Calculated properties

## gaseous LaCl2I⁺, doublet, cation of: dichloroiodolanthanum
ωB97X-D3(BJ) results
shortest distance from the central lanthanum atom to a ligand chlorine atom: 2.500 angstrom
largest La–Cl separation between centre and ligand: 2.590 angstrom
distance between the lanthanum and iodine atoms: 3.019 angstrom
Cl-La-Cl bond angle: 111 deg
smallest Cl–La–I bond angle: 64 deg
largest Cl–La–I bond angle: 107 deg